- amorphous InGaZnO4, O atom (bonded to 1 In and 3 Zn; 3.42 Å from the defect) at an O vacancy (charge +2; the missing O was bonded to 4 Zn; nearest metals Zn at 2.3 Å, Zn at 2.4 Å, Zn at 2.4 Å, Zn at 3.3 Å and Zn at 3.4 Å): DFT-r2SCAN (remark: not checked against measurements; a learned potential made the glass; without the cell's charged background, about 0.2 eV higher per unit of positive charge; with the core hole its sign may differ) initial-state ΔBE(O 1s) vs. the O mean in the defect-free film 0.54 eV, ΔEB(O 1s, initial state) with respect to the same site in the defect-free cell 0.33 eV
- amorphous InGaZnO_x (In/Ga/Zn molar ratio 2/1/2), O atom (bonded to 2 In and 1 Ga; 3.36 Å from the defect) at an O vacancy (charge 0; the missing O was bonded to 2 Ga and 1 Zn; nearest metals Ga at 1.3 Å, Zn at 1.9 Å, Ga at 2.7 Å, Zn at 2.8 Å and In at 3.4 Å): DFT-r2SCAN (remark: not checked against measurements; a learned potential made the glass; includes a lasting rearrangement of the glass; with the core hole its sign may differ) initial-state ΔBE(O 1s) vs. the O mean in the defect-free film -0.03 eV, ΔEB(O 1s, initial state) with respect to the same site in the defect-free cell 0.32 eV
- amorphous In-Ga-Zn oxide (In:Ga:Zn = 2:1:1), O atom (bonded to 2 In and 1 Ga; 2.84 Å from the defect) at an O vacancy with one H 2.1 Å away (charge -1; as H on metal; the missing O was bonded to 2 In and 1 Ga; the metals nearest to the vacant site are Ga at 1.5 Å, In at 1.7 Å, In at 2.3 Å, Ga at 3.8 Å and In at 3.9 Å): DFT-r2SCAN (remark: not checked against measurements; a learned potential made the glass; metals trap two of the electrons, and in HSE06 such forms are almost never as stable as charge +1; without the cell's charged background, about 0.2 eV higher per unit of positive charge; with the core hole its sign may differ) initial-state ΔBE(O 1s) vs. the O mean in the defect-free film -0.27 eV, ΔEB(O 1s, initial state) with respect to the same site in the defect-free cell -0.06 eV
- amorphous In-Ga oxide (In:Ga = 1:2), O atom (bonded to 3 Ga; 3.65 Å from the defect) at interstitial H (charge -1; as a hydroxyl; nearest metals Ga at 2.5 Å, Ga at 2.6 Å, In at 2.7 Å, In at 3.2 Å and Ga at 3.2 Å): DFT-r2SCAN (remark: not checked against measurements; a learned potential made the glass; metals trap two of the electrons, and in HSE06 such forms are almost never as stable as charge +1; without the cell's charged background, about 0.2 eV higher per unit of positive charge; with the core hole its sign may differ) initial-state ΔBE(O 1s) vs. the O mean in the defect-free film 0.21 eV, ΔEB(O 1s, initial state) with respect to the same site in the defect-free cell -0.01 eV
- a-GaZnO (Ga:Zn = 1:5), O atom (of a hydroxyl; neighbours Ga at 1.90 Å (which has 4 O), Zn at 2.19 Å (4 O), Zn at 2.41 Å (4 O); H at 0.991 Å; 0.99 Å from the defect) at interstitial H (charge +1; as a hydroxyl; nearest metals Zn at 2.4 Å, Ga at 2.5 Å, Zn at 2.6 Å, Zn at 2.6 Å and Zn at 2.8 Å): DFT-r2SCAN (remark: not checked against measurements; a learned potential made the glass; includes a lasting rearrangement of the glass; without the cell's charged background, about 0.2 eV higher per unit of positive charge; with the core hole its sign may differ) initial-state ΔBE(O 1s) vs. the O mean in the defect-free film 1.17 eV, ΔEB(O 1s, initial state) with respect to the same site in the defect-free cell 0.57 eV
- a-InGaO (In:Ga = 1:5), O atom (bonded to 3 Ga; to 1 In and 2 Ga without the defect; 3.33 Å from the defect) at an O vacancy (charge +2; the missing O was bonded to 1 In and 2 Ga; nearest metals Ga at 2.1 Å, Ga at 2.3 Å, In at 2.4 Å, Ga at 3.1 Å and Ga at 3.2 Å): DFT-r2SCAN (remark: not checked against measurements; a learned potential made the glass; includes a lasting rearrangement of the glass; without the cell's charged background, about 0.2 eV higher per unit of positive charge; with the core hole its sign may differ) initial-state ΔBE(O 1s) vs. the O mean in the defect-free film -0.26 eV, ΔEB(O 1s, initial state) with respect to the same site in the defect-free cell 0.10 eV
- amorphous InGaZnO_x (In/Ga/Zn molar ratio 1/4/1), O atom (bonded to 1 In and 2 Ga; 2.96 Å from the defect) (the lower in shift of 2 such) at an O vacancy (charge +2; the missing O was bonded to 1 In, 2 Ga and 1 Zn; nearest metals In at 2.4 Å, Ga at 2.5 Å, Zn at 2.7 Å, Ga at 2.8 Å and Zn at 3.2 Å): DFT-r2SCAN (remark: not checked against measurements; a learned potential made the glass; includes a lasting rearrangement of the glass; without the cell's charged background, about 0.2 eV higher per unit of positive charge; with the core hole its sign may differ) initial-state ΔBE(O 1s) vs. the O mean in the defect-free film -0.21 eV, ΔEB(O 1s, initial state) with respect to the same site in the defect-free cell 0.20 eV
- amorphous InGaZnO_x (In/Ga/Zn molar ratio 3/2/1), O atom (bonded to 2 In and 2 Ga; 2.54 Å from the defect) at an O vacancy (charge 0; the missing O was bonded to 2 In and 1 Ga; nearest metals In at 1.5 Å, In at 1.8 Å, Ga at 2.2 Å, In at 3.6 Å and Ga at 3.7 Å): DFT-r2SCAN (remark: not checked against measurements; a learned potential made the glass; the structure isn't a minimum in HSE06; with the core hole its sign may differ) initial-state ΔBE(O 1s) vs. the O mean in the defect-free film 0.30 eV, ΔEB(O 1s, initial state) with respect to the same site in the defect-free cell 0.49 eV
- a-InGaO (In:Ga = 3:1), O atom (bonded to 4 In; 3.74 Å from the defect) at an O vacancy (charge 0; the missing O was bonded to 3 In; nearest metals In at 1.6 Å, In at 2.2 Å, In at 2.6 Å, In at 2.8 Å and Ga at 3.0 Å): DFT-r2SCAN (remark: not checked against measurements; a learned potential made the glass; with the core hole its sign may differ) initial-state ΔBE(O 1s) vs. the O mean in the defect-free film -0.58 eV, ΔEB(O 1s, initial state) with respect to the same site in the defect-free cell -0.04 eV
- amorphous InGaZnO_x (In/Ga/Zn molar ratio 4/1/1), O atom (bonded to 3 In; 3.99 Å from the defect) at interstitial H (charge -1; as a hydroxyl; nearest metals In at 2.4 Å, Ga at 2.5 Å, In at 2.5 Å, In at 2.6 Å and Zn at 2.7 Å): DFT-r2SCAN (remark: not checked against measurements; a learned potential made the glass; it may ionize in a larger cell; metals trap two of the electrons, and in HSE06 such forms are almost never as stable as charge +1; includes a lasting rearrangement of the glass; without the cell's charged background, about 0.2 eV higher per unit of positive charge; with the core hole its sign may differ) initial-state ΔBE(O 1s) vs. the O mean in the defect-free film 0.17 eV, ΔEB(O 1s, initial state) with respect to the same site in the defect-free cell 0.25 eV
- amorphous In-Ga oxide (In:Ga = 1:1), O atom (bonded to 2 In and 2 Ga; 2.52 Å from the defect) at an O vacancy holding two H (charge +2; as one H on metal and a hydroxyl; the missing O was bonded to 3 In and 1 Ga; nearest metals In at 2.0 Å, In at 2.2 Å, Ga at 2.4 Å, In at 2.8 Å and In at 3.8 Å): DFT-r2SCAN (remark: not checked against measurements; a learned potential made the glass; without the cell's charged background, about 0.2 eV higher per unit of positive charge; with the core hole its sign may differ) initial-state ΔBE(O 1s) vs. the O mean in the defect-free film 0.65 eV, ΔEB(O 1s, initial state) with respect to the same site in the defect-free cell 0.34 eV
- amorphous InGaZnO_x (In/Ga/Zn molar ratio 5/1/3), O atom (bonded to 2 In and 2 Zn; 3.37 Å from the defect) at interstitial H (charge +1; as a hydroxyl; nearest metals Zn at 2.4 Å, Zn at 2.5 Å, Zn at 2.5 Å, In at 2.6 Å and In at 2.7 Å): DFT-r2SCAN (remark: not checked against measurements; a learned potential made the glass; the structure isn't a minimum in HSE06; includes a lasting rearrangement of the glass; without the cell's charged background, about 0.2 eV higher per unit of positive charge; with the core hole its sign may differ) initial-state ΔBE(O 1s) vs. the O mean in the defect-free film 0.16 eV, ΔEB(O 1s, initial state) with respect to the same site in the defect-free cell 0.08 eV